Formula & Symmetry & Case & Theory & Remark & Magnetization M [μ_B/atom] \\
\hline
Cs$_{2}$MoF$_{5}$ & P4/mmm, no. 123 & -0.75% equibiaxial strain in (001) & HSE06 & not the ground state & 0.38 \\